DFT results

With DFT (LDA), we obtain for F substituting for O in Mg2ZrO4 (I41/amd) (1 in 16) a net spin moment of the cell of 1 μB and a largest spin moment on one atom of 0.718 μB.
With DFT-PBEsol, we obtain for a V<sub>Mg</sub> (q = 0) center (next to 4 Te) in Mg<sub>4</sub>STe<sub>3</sub> (No. 25) (32-atom cell) (remark: doubtful: the moment doesn't fit the electron count, so bands are partly filled on this k-mesh) a net spin moment of the cell of 1.775 μB and a largest spin moment on one atom of 0.232 μB.
With DFT (LDA), we obtain for Ge substituting for Fe in ε-FeSi (P213) (1 in 16) a net spin moment of the cell of 2 μB and a largest spin moment on one atom of 0.465 μB.
With r²SCAN+D4, we obtain for Si substituting for Sb in In4P2AsSb (P-4m2) (1 in 4) (remark: doubtful) a net spin moment of the cell of 0.333 μB and a largest spin moment on one atom of 0.121 μB.